With LDA, we obtain for W₃OsS₄ [No. 2] (remark: doubtful: it includes the strain energy of another functional's geometry) an enthalpy of formation of -0.35 eV atom⁻¹.
Calculations on Tl₂CdGeSe₄ [No. 121] with LDA yield an enthalpy of formation of -0.37 eV atom⁻¹.
With PBEsol, we obtain for CsKLiAlH₆ [No. 216] an enthalpy of formation of -0.28 eV atom⁻¹.
With r2SCAN+D3(BJ)-ATM, we obtain for ordered GaSe₀.₂₅S₀.₇₅ [No. 12] an enthalpy of formation of -0.79 eV atom⁻¹.
Calculations on CaMg₂S₃ [No. 71] with SCAN+rVV10 (remark: doubtful: it includes the strain energy of another functional's geometry) yield an enthalpy of formation of -1.96 eV atom⁻¹.
Calculations on Cu₃AsSe₄ [No. 31] with SevenNet-0 (machine-learned potential) yield an enthalpy of formation of -0.15 eV atom⁻¹. In experiments on Cu3AsSe4 (I-42m), the formation enthalpy is -157.2 kJ/mol (298 K, EMF).
With PBEsol+D3(BJ), we obtain for HgZn₂Te₃ [No. 9] (remark: doubtful: it includes the strain energy of another functional's geometry) an enthalpy of formation of -0.09 eV atom⁻¹.
With r2SCAN, we obtain for trigonal Na₃InCl₆ [No. 163] an enthalpy of formation of -1.83 eV atom⁻¹.
With vdW-DF-cx, we obtain for YScCu2 [P4/mmm] (remark: doubtful: it includes the strain energy of another functional's geometry) an enthalpy of formation of -0.25 eV atom⁻¹.
With r2SCAN+D3(BJ)-ATM, we obtain for AgBiOSe [No. 129] an enthalpy of formation of -0.74 eV atom⁻¹.
With r2SCAN, we obtain for Cd5HgS3Te2Se [Cm] an enthalpy of formation of -0.60 eV atom⁻¹.
Calculations on Mn₂Co₈Al₅In [No. 10] with r2SCAN yield an enthalpy of formation of -0.32 eV atom⁻¹.
Calculations on Ca₄Pt₃Ag [No. 166] with HSE06 (remark: doubtful: it includes the strain energy of another functional's geometry) yield an enthalpy of formation of -0.77 eV atom⁻¹.
Calculations on Sr₂Ca₂MgIn₃ [No. 160] with PBEsol yield an enthalpy of formation of -0.39 eV atom⁻¹.
With PBEsol, we obtain for Ti₂GaN MAX phase an enthalpy of formation of -1.35 eV atom⁻¹.
With LDA, we obtain for ZrSnS₄ [No. 26] (remark: doubtful: it includes the strain energy of another functional's geometry) an enthalpy of formation of -1.01 eV atom⁻¹.
With PBEsol, we obtain for Ba₂CaS₃ [No. 71] an enthalpy of formation of -2.10 eV atom⁻¹.
Calculations on BaHBr₂ [No. 6] with rSCAN (remark: doubtful: it includes the strain energy of another functional's geometry) yield an enthalpy of formation of -1.96 eV atom⁻¹.
With vdW-DF2, we obtain for Pb₂Sn₄ZnHgSe₈ [No. 12] (remark: doubtful: it includes the strain energy of another functional's geometry) an enthalpy of formation of -0.33 eV atom⁻¹.
Calculations on a 2D sheet of Ge₈S₃Se₃Te₂ [No. 8] (1-layer slab) with MS1 (remark: doubtful: it includes the strain energy of another functional's geometry) yield an enthalpy of formation of -0.09 eV atom⁻¹.
With rSCAN, we obtain for Hf₃TiNi₄Si₄ [No. 215] (remark: doubtful: it includes the strain energy of another functional's geometry) an enthalpy of formation of -0.83 eV atom⁻¹.
With r2SCAN, we obtain for Cd2Pb2PAs3 [C2] an enthalpy of formation of -0.05 eV atom⁻¹.
Calculations on ordered Ta₀.₅Nb₀.₅W [No. 216] with r2SCAN yield an enthalpy of formation of -0.06 eV atom⁻¹.
With optB88-vdW, we obtain for Mg₂AgGaSe₄ [No. 121] (remark: doubtful: it includes the strain energy of another functional's geometry) an enthalpy of formation of -0.89 eV atom⁻¹.